Computed values

* CaCo2O3 (Cmmm): PBEsol+DMFT calculated energy band gap 2.24 eV
* Fe2CoPt2Ni3 (Pmmm), at 16 GPa: revTPSS calculated energy band gap 0.00 eV
* TaW2S6 (Cm), -0.8% uniaxial strain along [010]: rev-vdW-DF2 calculated energy band gap 0.00 eV
* LiZn2GaS4 (I-42m), -2.4% biaxial strain in the (100) plane, other dimensions held: HSE06 calculated energy band gap 3.93 eV
* Cu2ZnSnS4 (Ama2), +2.4% uniaxial strain along [100], other dimensions held: HSE06 calculated energy band gap 0.00 eV
* CaMg2NiSe4 (Fmmm): r²SCAN calculated energy band gap 1.17 eV
* LaF₂I (R3̄m), under biaxial strain of +1.5% in the (0001) plane: PBEsol+D3 calculated energy band gap 2.91 eV
* MgNi₆Ga (P4/mmm), fixed MgPt₆Ga cell: HSE06 calculated energy band gap 0.00 eV
* BaGa₂B₂Se₇ (R32): TM calculated energy band gap 1.37 eV
* RhIn₃ (P4₂/mnm): HSE06 calculated energy band gap 0.00 eV
* ZrV2Se4Te2 (P3m1), no spin: HSE06 calculated energy band gap 0.00 eV
* Ba2Sr4N3H3 (C2/m), +1.5% biaxial strain in the (010) plane, other dimensions held: r²SCAN+rVV10 calculated energy band gap 1.98 eV
* Zr₃Pd₂Cu (Cmmm), fixed Zr₃Co₂Cu cell: PBEsol calculated energy band gap 0.00 eV
* W3Se4 (P63/m), on the lattice of Nb3Se4: HSE06 calculated energy band gap 0.00 eV
* IrSnTe4 (P2/m): SCAN calculated energy band gap 0.00 eV
* Cu₄CdHgSn₂Te₈ (Amm2), pressurized to 2 GPa: HSE06 calculated energy band gap 0.48 eV
* cubic YOH (F4̄3m): LDA (VWN) calculated energy band gap 3.47 eV [measured: YOH (fcc): optical gap 3.6 eV (film, direct allowed transitions, approximate value)]
* Cs2TaOBr5 (I4mm), on the lattice of Cs2TaOCl5: DD-RSH-CAM calculated energy band gap 4.19 eV
* YRhP (I41md): r²SCAN calculated energy band gap 0.00 eV
* BaMoV₂O₈ (P3̄m1): HSE06 calculated energy band gap 0.00 eV
* MgCo₆GaC₂ (Fm3̄m), antiferromagnetic order between adjacent (111) planes: r²SCAN calculated energy band gap 0.00 eV
* Ag₃VTe₄ (P4̄3m): r²SCAN calculated energy band gap 0.63 eV
* NbV₄Ir (F4̄3m), fixed NbV₄Co cell: AM05 calculated energy band gap 0.00 eV
* Na₆CrFeSi₂C₂O₁₄ (Pm): HSE06 (remark: not the ground state) calculated energy band gap 3.67 eV
* Mg₂Al₂S₂Se₃ (P3̄m1): HSE06+D3(BJ) calculated energy band gap 2.44 eV
* BaScO6I (P312): HSE06 calculated energy band gap 4.18 eV
* C₂₄H₁₆S₂ (P2₁), pressurized to 1 GPa: HSE06+D3(BJ) (remark: doubtful: the cell isn't fully relaxed) calculated energy band gap 2.40 eV
* Na2CdSnSSe3 (Cm): SCAN0 calculated energy band gap 2.80 eV
* PtAg₃Ga₄ (R3): LDA (VWN) calculated energy band gap 0.00 eV
* L10 VIr (P4/mmm): HSE06 calculated energy band gap 0.00 eV
* MgCdZn2O4 (Pm), +2% biaxial strain in the (010) plane, other dimensions held: r²SCAN calculated energy band gap 1.19 eV
* Cs2PdBi2 (Cmcm): r²SCANh calculated energy band gap 1.23 eV